Simulation summary

BN in F4̄3m, No. 216, C-C pair (CN–CN), charge +1, spin 1/2, about C2v symmetry, nucleus: B with 4 N at 1.56 to 1.57 Å, 2.82 Å from the atom with the most spin by r²SCAN on HSE06 geometries → quadrupole coupling eQVzz/h of ¹¹B -0.11 MHz, net spin on the atom (in its Voronoi cell) -0.003 electrons